{"formula": "Si4C3Ge", "sg": "I-42m", "case": "at 7.5 GPa", "xc": "DFT (PBEsol)", "lowest zone-centre optic mode frequency (negative when imaginary) [cm-1]": 204.3}
{"formula": "Ba2BeN2", "sg": "I4/mmm", "xc": "r2SCAN meta-GGA", "computed bandgap [eV]": 1.13}